Calculated properties

rev-vdW-DF2 gives (CH3)3CNH2 adsorbed on Mo(110) already carrying 8.0 Cl adatoms per square nanometre (in-plane cell area 1.12 nm²) (remark: this method missed its lab check on clean surfaces; the layer rearranges into a higher form than its reference, and a lower one may exist) an adsorbate binding energy (negative = attractive) of -0.37 eV and an adsorption energy relative to that on the clean surface (positive = destabilized) of 0.97 eV.
RPBE//rev-vdW-DF2 predicts that HI adsorbed on Ru(0001) already carrying 11.8 F adatoms per square nanometre (in-plane cell area 1.02 nm²) (remark: the same calculation in rev-vdW-DF2 missed its lab check on clean surfaces) has an adsorbate binding energy (negative = attractive) of 0.45 eV.